The recoil ejection of Ti from the surface of initially bare TiN(100), with N replaced by 3 F at 1.4 per nm² (kick along the outward normal to Ti, 4 Ti-N and 1 Ti-F bonds to the surface, 2.04 Å below the highest atom, 0.71 nm² cell at 0 K, one trajectory at 9.235 eV recoil) was studied in r²SCAN molecular dynamics, where its magnetic moment within the Ti's atomic spheres (at 8.86 fs) equals 0.00 μB, its magnetic moment within the Ti's atomic spheres (at 18.52 fs) equals 1.29 μB, its magnetic moment within the Ti's atomic spheres (at 27.3 fs) equals 1.63 μB, its magnetic moment within the Ti's atomic spheres (at 39.45 fs) equals 1.97 μB, its magnetic moment within the Ti's atomic spheres (at 54.19 fs) equals 2.18 μB and its magnetic moment within the Ti's atomic spheres (at 68.17 fs) equals 2.31 μB.